First-principles data

Compound	Space group	Case	Method	Result	experimental value
Mg3Li2Au	P-3m1	-	PBE	computed energy gap 0.0 eV	-
trigonal ordered W0.5Mo0.5N	P3m1, #156	+1.5% (11-20) biaxial strain, out-of-plane dimension fixed	PBE	near-Fermi-level density of states (DOS, window half-width ≈ 0.2 eV) 0.717 states/eV per atom; E(ε) − E(0) 11.27 meV atom⁻¹; half-trace of the in-plane stress tensor (compression negative) 9.868 GPa	-
rhombohedral Ag3 Sb1 Se3	R3c, #161	-	PET-OMat-S+D3(BJ) (machine-learned potential)	lowest optical phonon frequency at Γ (imaginary shown as negative) 12.46 cm⁻¹	-
triclinic H2 O3 Te1	P1, #1	at 10 GPa	AM05	average electron effective mass 0.69 m_0	-
CoGe	Pnma	-	PBE	formation energy -0.1 eV/atom	-
orthorhombic ordered GaP0.75As0.25	Amm2, #38	-	LDA	computed energy gap 1.2 eV	GaP0.75As0.25 (alloy, F-43m): band gap = 2.12 eV (300 K, indirect, single-crystal epitaxial film, optical measurement)
cubic Mg1 Zn13	Fm-3c, #226	in the NaZn13 lattice	PBEsol	near-Fermi-level density of states (DOS, window half-width ≈ 0.4 eV) 0.166 states/eV per atom	-
HgCdS2	P3m1	-	PBE	elastic stiffness coefficient c33 84.52 GPa; elastic stiffness coefficient c44 13.96 GPa; ν (Hill average) 0.358; longitudinal sound velocity v_l (polycrystalline) 3.539 km s⁻¹; polycrystalline transverse sound velocity 1.663 km s⁻¹; elastic-constant Debye temperature T_D 187.0 K	-